Calculated properties

Crystal  Method  Remark  Valence offset (film less substrate) [eV]  Conduction offset (film less substrate) [eV]  experiment
cubic AgBr(100)/tetragonal NdOBr(001)  r²SCAN+rVV10 with HSE06 band edges  4f levels left out  2.04  -1.51  -
P63/mmc MoTe2(0001) on P63/mmc MoS2(0001)  r²SCAN+rVV10 with HSE06 band edges  -  0.364  0.126  the interface of MoTe2 with MoS2: valence band offset 0.9 eV (in size, atomically thin van der Waals heterostructure, XPS and UV-Vis absorption), conduction band offset 0.46 eV (in size, atomically thin van der Waals heterostructure, XPS and UV-Vis absorption)
cubic ScPdSb(110)/cubic AlAs(110)  r²SCAN+rVV10 with HSE06 band edges  -  1.25  -0.328  -
rhombohedral SnSb2Te4(0001)/trigonal La2O3(0001)  r²SCAN+rVV10 with HSE06 band edges  -  1.45  -3.60  -